Simulation summary

compound, space group, functional, remark, result, measured
scandium(III) selenide, "P-31c, trigonal", HSE06, -, calculated minimum vertical gap between the valence and conduction bands 2.07 eV; calculated electronic band gap Eg with SOC included 1.64 eV; calculated smallest same-k valence-to-conduction gap with SOC 1.92 eV, Sc2Se3 (Fddd): band gap = 2.13 eV
langbeinite-type Be3Mg2K2F12, -, HSE06, -, calculated minimum vertical gap between the valence and conduction bands 9.48 eV; calculated electronic band gap Eg with SOC included 9.47 eV, -
Na3I2Br, "I4/mmm, tetragonal", HSE06, -, calculated minimum vertical gap between the valence and conduction bands 4.82 eV; calculated electronic band gap Eg with SOC included 4.47 eV; calculated smallest same-k valence-to-conduction gap with SOC 4.47 eV, -
KPtPaTe3, Cmcm, HSE06, -, calculated minimum vertical gap between the valence and conduction bands 0.94 eV; calculated electronic band gap Eg with SOC included 0.87 eV; calculated smallest same-k valence-to-conduction gap with SOC 0.94 eV, -
sodium yttrium magnesium chloride (NaYMgCl6), "P-31c, trigonal", HSE06, -, calculated minimum vertical gap between the valence and conduction bands 6.45 eV; calculated electronic band gap Eg with SOC included 6.35 eV, -
strontium beryllium hydride (SrBe2H6), "C2/m, monoclinic", r2SCAN, -, calculated minimum vertical gap between the valence and conduction bands 4.18 eV, -
orthorhombic perovskite strontium zirconate, "Pnma, orthorhombic", GW (G0W0 from r2SCAN), -, calculated minimum vertical gap between the valence and conduction bands 5.93 eV; renormalisation factor Z at the valence-band maximum 0.76; renormalisation factor Z at the conduction-band minimum 0.82; calculated electronic band gap Eg with SOC included 5.89 eV; calculated smallest same-k valence-to-conduction gap with SOC 5.93 eV, -
LiErW2O8, P2/c, HSE06, 4f levels left out, calculated minimum vertical gap between the valence and conduction bands 5.24 eV; calculated electronic band gap Eg with SOC included 5.06 eV; calculated smallest same-k valence-to-conduction gap with SOC 5.20 eV, -
ZnTeO4, C2/c, HSE06, -, calculated minimum vertical gap between the valence and conduction bands 3.50 eV; calculated electronic band gap Eg with SOC included 3.47 eV; calculated smallest same-k valence-to-conduction gap with SOC 3.50 eV, -
barium aluminum arsenide (Ba3Al2As4), "Pnma, orthorhombic", HSE06, -, calculated minimum vertical gap between the valence and conduction bands 1.75 eV; calculated electronic band gap Eg with SOC included 1.69 eV, -
CmSF, "P4/nmm, tetragonal", HSE06, -, calculated minimum vertical gap between the valence and conduction bands 2.30 eV; calculated electronic band gap Eg with SOC included 2.20 eV, -
TiTl2TeO6, "R3, rhombohedral", HSE06, -, calculated minimum vertical gap between the valence and conduction bands 2.08 eV; calculated electronic band gap Eg with SOC included 2.05 eV; calculated smallest same-k valence-to-conduction gap with SOC 2.05 eV, -